H-covered Ge(111), reaction GeH3SiH3(g) + H* → GeH3* + SiH4(g) (exchange with a surface group; the molecule's Ge atom gives one of its own H atoms to the leaving group, and takes the surface's) at a surface Ge atom, 1.25 nm² cell
functional: r2SCAN+rVV10
Ge-Ge distance at the transition state (a bond that the reaction forms): 4.42 Å
Ge-H distance at the transition state (a bond that the reaction forms): 3.03 Å
H-Si distance at the transition state (a bond that the reaction forms): 2.38 Å
Ge-Si distance at the transition state (a bond that the reaction breaks): 2.55 Å
Ge-H distance at the transition state (a bond that the reaction breaks, shorter of two): 1.54 Å
Ge-H distance at the transition state (a bond that the reaction breaks, longer of two): 1.54 Å